Computed values

r²SCAN with HSE06 band edges run on Ba₂ZrTiO₆ in No. 225, Ba-site Eu, at the defect's most favorable μ limit finished: formation energy at the VBM for charge state +2 = -1.41 eV, formation energy at the VBM for charge state +1 = -1.48 eV, formation energy at the VBM for charge state 0 = 0.54 eV
r²SCAN with HSE06 band edges run on scheelite-type YTaO₄, Ta-site W, at the defect's most favorable μ limit finished: formation energy at the VBM for charge state +1 = -3.68 eV, formation energy at the VBM for charge state 0 = 0.56 eV, formation energy at the VBM for charge state -1 = 5.46 eV
r²SCAN with HSE06 band edges run on LuBi(BO₃)₂ in No. 148, Bi-site Pb, at the defect's most favorable μ limit finished: formation energy at the VBM for charge state +1 = -0.37 eV
r²SCAN with HSE06 band edges run on ZnSn2O5 in Cmcm, Sb on Sn's site, in the growth that favours it most finished: formation energy at the VBM for charge state 0 = 0.32 eV
r²SCAN with HSE06 band edges run on BaTi₂O₅ in No. 62, O-site C, Wyckoff 4c, x = 0.33, y = 0.25, z = 0.07, in the chemical potential limit that most favors the defect (remark: further charges may be stable) finished: formation energy at the VBM for charge state +4 = -6.91 eV, formation energy at the VBM for charge state +3 = -4.62 eV, formation energy at the VBM for charge state +2 = -2.01 eV
r²SCAN with HSE06 band edges run on alpha-PbO2-type SnO₂ in No. 60, Sn vacancy, at the defect's most favorable μ limit finished: formation energy at the VBM for charge state +4 = 3.92 eV, formation energy at the VBM for charge state +3 = 4.43 eV
r²SCAN with HSE06 band edges run on HfSnSi₂O₇ in No. 5, Si-on-Hf antisite, at the defect's most favorable μ limit finished: formation energy at the VBM for charge state +1 = 0.98 eV, formation energy at the VBM for charge state 0 = 2.53 eV
r²SCAN with HSE06 band edges run on Sr₂LaGaO₅ in No. 69, Sr-on-La antisite, at the defect's most favorable μ limit finished: formation energy at the VBM for charge state 0 = 0.48 eV